monoclinic Gd2O2(SO4) (C2/c) by r²SCAN → theoretical band gap 4.7 eV
rhombohedral La2GeS (R-3m) by HSE06 → theoretical band gap 0.0 eV
CsSc12Si2Te12 (P2/m) by r²SCAN+rVV10 → theoretical band gap 0.0 eV
TaAsO4 (Pna21) by HSE06 → theoretical band gap 4.4 eV
orthorhombic CaGe2S5 (Cmce) by HSE06 → theoretical band gap 3.1 eV
monoclinic MgRu8Ga23 (Cm) by r²SCAN → theoretical band gap 0.0 eV
Ge7As5 (Pbam) by r²SCAN → theoretical band gap 1.4 eV
Ca2PbY2O4(BO3)2 (P21/c) by HSE06 → theoretical band gap 3.8 eV